Computed values

Calculations on polar Pca2₁ HfO₂ with cation-site La and anion-site H fractions of 3.12% and 1.56% respectively (σ = 0, single SQS configuration, Hf₃₁LaO₆₃H) with r2SCAN+rVV10 yield an average effective coordination number of La of 7.0, a mean bond distance of La to its bonded neighbours of 2.357 Å, an average effective coordination number of Hf of 6.8, a mean bond distance of Hf to its bonded neighbours of 2.131 Å, an average effective coordination number of O of 3.4 and a mean bond distance of O to its bonded neighbours of 2.133 Å.

With r2SCAN meta-GGA, we obtain for AlSb (F-43m) (stretched along [110], otherwise unconstrained) (remark: not checked against measurements) an engineering strain corresponding to the ideal tensile strength of 25 %.